Computed values

At the r2SCAN+rVV10 level, the etch step HBr(g) → Br (on 1 Zr) + H (on 1 O) (HBr splitting its H-Br bond, starting over Zr and O) on hydroxylated monoclinic ZrO2(-111) with terminal OH at 2.3, bridging OH at 2.3 and H2O at 2.3 per nm² (1.33 nm² cell) shows a scissile Br–H bond length in the transition structure of 1.43 Å and a lower bound on the magnitude of the TS imaginary frequency of 275 cm-1.